compound	space group	case	method	result
TiNbNi intermetallic	Ima2, #46	(010) surface, 9.1 Å film	r2SCAN	average nearest-neighbour interatomic distance 2.499 Å; height difference between the highest and lowest nuclei in the film 7.555 Å; min. internuclear distance 2.410 Å
In$_3$Ga$_3$N$_4$As$_2$	P3m1, #156	Sn$_{Ga}$ defect (site 2 of 3), 1 in 9	HSE06	N(E) within ~0.4 eV of E$_F$ 0.126 states/eV per atom